Simulation summary

According to DFT (r2SCAN), the lanthanum rhodium silicide LaRhSi3 (space group No. 107) has a Bader volume averaged over La sites of 20.3 Å3, a Bader volume averaged over Rh sites of 20.9 Å3 and a Bader volume averaged over Si sites of 16.3 Å3.
At the DFT (r2SCAN) level, CaSi(PO4)2 (space group C2/m) shows a Bader volume averaged over Ca sites of 12.4 Å3, a Bader volume averaged over Si sites of 2.5 Å3, a Bader volume averaged over P sites of 2.7 Å3 and a Bader volume averaged over O sites of 13.9 Å3.
According to r²SCAN+rVV10, C10H8AgClN2 (space group No. 15) has a Bader volume averaged over Ag sites of 21.0 Å3, a Bader volume averaged over C sites of 10.1 Å3, a Bader volume averaged over N sites of 12.6 Å3, a Bader volume averaged over H sites of 5.8 Å3 and a Bader volume averaged over Cl sites of 29.1 Å3.
At the r²SCAN+U level, the manganese indium fluoride MnIn2F8 (space group No. 12) shows a Bader volume averaged over Mn sites of 10.4 Å3, a Bader volume averaged over In sites of 11.0 Å3 and a Bader volume averaged over F sites of 14.5 Å3.
At the DFT (r2SCAN) level, the Sc-Mn compound Sc2Mn3 (space group No. 64) shows a Bader volume averaged over Sc sites of 13.0 Å3 and a Bader volume averaged over Mn sites of 21.9 Å3.
According to r²SCAN+rVV10, the platinum bismuth telluride PtBi3Te (space group No. 11) has a Bader volume averaged over Pt sites of 22.3 Å3, a Bader volume averaged over Bi sites of 28.1 Å3 and a Bader volume averaged over Te sites of 38.6 Å3.
At the DFT (r2SCAN) level, the Co-Pd-Cu compound CoPd5Cu2 (space group No. 139) shows a Bader volume averaged over Co sites of 11.4 Å3, a Bader volume averaged over Pd sites of 15.4 Å3 and a Bader volume averaged over Cu sites of 11.2 Å3.
According to DFT (r2SCAN), Sc(SeO3)(OH) (space group No. 2) has a Bader volume averaged over Sc sites of 8.5 Å3, a Bader volume averaged over H sites of 2.0 Å3, a Bader volume averaged over Se sites of 17.3 Å3 and a Bader volume averaged over O sites of 15.1 Å3.
According to DFT (r2SCAN), the Ca-Pt-Zn compound Ca3Pt2Zn (space group No. 62) has a Bader volume averaged over Ca sites of 15.1 Å3, a Bader volume averaged over Pt sites of 39.1 Å3 and a Bader volume averaged over Zn sites of 19.6 Å3.
According to DFT (r2SCAN), the Sc-Zr-Ni-Sn compound ScZr4Ni5Sn5 (space group No. 160) has a Bader volume averaged over Sc sites of 11.6 Å3, a Bader volume averaged over Zr sites of 15.1 Å3, a Bader volume averaged over Ni sites of 17.6 Å3 and a Bader volume averaged over Sn sites of 25.3 Å3.
According to DFT (r2SCAN), the hafnium tungsten carbide Hf2W2C3 (space group No. 12) has a Bader volume averaged over Hf sites of 12.0 Å3, a Bader volume averaged over W sites of 15.7 Å3 and a Bader volume averaged over C sites of 11.3 Å3.
At the DFT (r2SCAN) level, the gold indium germanide Au5In2Ge2 (space group No. 12) shows a Bader volume averaged over Au sites of 23.6 Å3, a Bader volume averaged over In sites of 18.8 Å3 and a Bader volume averaged over Ge sites of 17.9 Å3.
According to DFT (r2SCAN), AgTe2F9 (space group No. 2) has a Bader volume averaged over Ag sites of 18.6 Å3, a Bader volume averaged over Te sites of 16.1 Å3 and a Bader volume averaged over F sites of 14.2 Å3.
According to DFT (r2SCAN), HoCuGe (space group P63/mmc) has a Bader volume averaged over Ho sites of 16.2 Å3, a Bader volume averaged over Cu sites of 16.4 Å3 and a Bader volume averaged over Ge sites of 23.4 Å3.
At the r²SCAN+rVV10 level, Ba2Au3InSb4 (space group P-4m2) shows a Bader volume averaged over Ba sites of 27.8 Å3, a Bader volume averaged over Au sites of 26.9 Å3, a Bader volume averaged over In sites of 24.2 Å3 and a Bader volume averaged over Sb sites of 28.8 Å3.
According to r²SCAN+rVV10, ZrBr2 (space group P-1) has a Bader volume averaged over Zr sites of 16.9 Å3 and a Bader volume averaged over Br sites of 32.9 Å3.
According to DFT (r2SCAN), the Sc-Co-Al compound Sc2CoAl3 (space group No. 194) has a Bader volume averaged over Sc sites of 12.1 Å3, a Bader volume averaged over Co sites of 25.6 Å3 and a Bader volume averaged over Al sites of 16.4 Å3.
At the DFT (r2SCAN) level, the strontium indium osmium oxide Sr2InOsO6 (space group No. 14) shows a Bader volume averaged over Sr sites of 15.9 Å3, a Bader volume averaged over In sites of 11.0 Å3, a Bader volume averaged over Os sites of 10.6 Å3 and a Bader volume averaged over O sites of 13.0 Å3.
At the r²SCAN+rVV10 level, C15H16ClN3O4 (space group P-1) shows a Bader volume averaged over C sites of 10.3 Å3, a Bader volume averaged over H sites of 6.0 Å3, a Bader volume averaged over O sites of 17.2 Å3, a Bader volume averaged over N sites of 12.4 Å3 and a Bader volume averaged over Cl sites of 5.5 Å3.
At the r²SCAN+rVV10 level, CH6Cl3PZn (space group P1) shows a Bader volume averaged over Zn sites of 12.1 Å3, a Bader volume averaged over C sites of 13.4 Å3, a Bader volume averaged over P sites of 8.2 Å3, a Bader volume averaged over H sites of 7.4 Å3 and a Bader volume averaged over Cl sites of 31.8 Å3.
At the DFT (r2SCAN) level, the Zr-Mo compound Zr4Mo3 (space group No. 191) shows a Bader volume averaged over Zr sites of 18.0 Å3 and a Bader volume averaged over Mo sites of 21.7 Å3.
According to DFT (r2SCAN), MnRh6Cu (space group P4/mmm) has a Bader volume averaged over Mn sites of 9.7 Å3, a Bader volume averaged over Rh sites of 14.6 Å3 and a Bader volume averaged over Cu sites of 10.4 Å3.
According to DFT (r2SCAN), the Ti-Fe-Ga compound TiFe6Ga (space group No. 65) has a Bader volume averaged over Ti sites of 9.6 Å3, a Bader volume averaged over Fe sites of 12.7 Å3 and a Bader volume averaged over Ga sites of 13.6 Å3.
At the DFT (r2SCAN) level, the strontium palladium aluminum silicide Sr2Pd3Al4Si (space group No. 115) shows a Bader volume averaged over Sr sites of 18.3 Å3, a Bader volume averaged over Pd sites of 30.8 Å3, a Bader volume averaged over Al sites of 10.9 Å3 and a Bader volume averaged over Si sites of 27.2 Å3.